Computed values

r2SCAN run on tetragonal SrYZn₂ in P4/mmm, No. 123 finished: formation energy from the elements = -0.23 eV per atom
r2SCAN run on tetragonal CeFeRhSi₂ in I-4m2, No. 119 finished: formation energy from the elements = -0.80 eV per atom